Computed values

At the HSE06 level, Pb4SiGe3 (space group P3m1) (-2.25% biaxial strain in the (10-10) plane) shows a calculated band gap of 0.0 eV.
At the r²SCAN level, tetragonal Sc2InAlN4 (space group P4mm) shows a calculated band gap of 0.6 eV.
At the RS-DDH+SOC level, Ti3Si4C7 (space group R3m) shows a calculated band gap of 1.3 eV.
According to r²SCAN, hexagonal ScAgSi (space group P-6m2) has a calculated band gap of 0.0 eV.
At the r²SCAN level, orthorhombic Mo2VSi6 (space group C222) shows a calculated band gap of 0.0 eV.
At the MS0 level, orthorhombic Sr2La2NaLiS2Se4 (space group Amm2) shows a calculated band gap of 2.3 eV.
At the HSE06 level, Ag2In2TeSe3 (space group C2) shows a calculated band gap of 0.9 eV.
At the PBEsol level, tetragonal SnGeTe (space group P4/nmm) shows a calculated band gap of 0.0 eV.
According to LDA, monoclinic Mg2Pb4TeSSe4 (space group C2/m) has a calculated band gap of 0.3 eV.
At the PBEsol+SOC level, tetragonal Lu2RuAgC (space group P4/mmm) shows a calculated band gap of 0.0 eV.
At the HSE06 level, Sn2PbSiO8 (space group Cmmm) shows a calculated band gap of 2.0 eV.
At the MN12-SX level, tetragonal Mg3BN3 (space group P4/mmm) (under biaxial strain of +1.6% in the (001) plane) shows a calculated band gap of 1.2 eV.